First-principles data

Compound, Space group, Functional, Remark, Result
YGa2AlN4, "Pm, no. 6", PBE0@PBE, -, calculated min. direct gap 4.077 eV
Cu2GaAlTe4, "I-4, no. 82", PBE+rVV10L, doubtful: it includes the strain energy of another functional's geometry, heat of formation -0.3 eV per atom